## an O vacancy in a stack of monoclinic HfO2(010) between TiN(001) electrodes with 3.7 more O per nm², 7.0 Å from the electrode's outer plane at interface 2, in the monoclinic HfO2, at a site bonded to 4 Hf, 9.4×10¹³ per cm²
r2SCAN results
remark: one site in one model; the defect moves or rebonds away from this site; includes another atom's leaving its site; only metastable here; includes a wider rearrangement of the stack; not checked against measurements
formation energy at the electrode's Fermi level (against O2 molecules): 4.00 eV
scavenging energy to move this site's O into the electrode (negative if favourable) (on an inner site of the electrode's N, which is pushed towards the interface or into it): 4.92 eV
scavenging energy to move this site's O into the electrode (negative if favourable) (in a vacancy of N that the electrode already has): -0.34 eV
energy to move this site's O to the nearer interface (negative if favourable): 1.65 eV

## V_O in TiN(001)/m-ZrO2(010)/TiN(001) with 5.5×10¹⁴ cm⁻² extra O, N = 9.2×10¹³ cm⁻², m-ZrO2 site coordinated to 4 Zr, 7.1 Å from the electrode's outermost plane at interface 2
HSE06 results
remark: one site in one model; not checked against measurements
formation energy at the electrode's Fermi level (against O2 molecules): 6.20 eV
scavenging energy to move this site's O into the electrode (negative if favourable) (on an inner site of the electrode's N, which is pushed towards the interface or into it): 5.27 eV
scavenging energy to move this site's O into the electrode (negative if favourable) (in a vacancy of N that the electrode already has): 1.74 eV
energy to move this site's O to the nearer interface (negative if favourable): 4.59 eV

## oxygen vacancy in an orthorhombic Hf0.5Zr0.5O2 capacitor with TiN(111) electrodes and 5.6 additional oxygen atoms per nm², site bound to 2 Hf and 2 Zr in the o-Hf0.5Zr0.5O2 layer, 8.9 Å away from the electrode's terminating plane at interface 1, defect density 6.3 × 10¹³ cm⁻²
HSE06 results
remark: one site in one model; includes a false magnetism of the electrode; not checked against measurements
formation energy at the electrode's Fermi level (against O2 molecules): 6.13 eV
scavenging energy to move this site's O into the electrode (negative if favourable) (between the electrode's inner atoms): 7.21 eV
scavenging energy to move this site's O into the electrode (negative if favourable) (in a vacancy of N that the electrode already has): 1.68 eV
energy to move this site's O to the nearer interface (negative if favourable): 1.74 eV

## an O vacancy in a stack of amorphous HfO2 between Ti3AlC(001) electrodes, 5.3 Å from the electrode's outer plane at interface 2, in the amorphous HfO2, at a site bonded to 4 Hf, 7.2×10¹³ per cm²
r2SCAN results
remark: one site in one model; not checked against measurements
formation energy at the electrode's Fermi level (against O2 molecules): 6.92 eV
scavenging energy to move this site's O into the electrode (negative if favourable) (between the electrode's inner atoms): 2.55 eV
scavenging energy to move this site's O into the electrode (negative if favourable) (in a vacancy of C that the electrode already has): 1.06 eV
energy to move this site's O to the nearer interface (negative if favourable): 1.43 eV

## O vacancy in TaN(001)/m-HfO2(001)/TaN(001), N = 7.5×10¹³ cm⁻², m-HfO2 site coordinated to 3 Hf, 6.2 Å from the electrode's outermost plane at interface 2
r2SCAN results
remark: one site in one model; not checked against measurements
formation energy at the electrode's Fermi level (against O2 molecules): 6.94 eV
scavenging energy to move this site's O into the electrode (negative if favourable) (between the electrode's inner atoms): 4.64 eV
scavenging energy to move this site's O into the electrode (negative if favourable) (in a vacancy of N that the electrode already has): 4.22 eV
energy to move this site's O to the nearer interface (negative if favourable): 0.96 eV